Calculated properties

Q: What does r2SCAN meta-GGA give for Sr₃YSi₄ [Cm, #8]?
A: The mean interatomic distance between yttrium and its 7 nearest neighbouring atoms is 3.164 Å and the mean interatomic distance between strontium and its 7 nearest neighbouring atoms is 3.241 Å.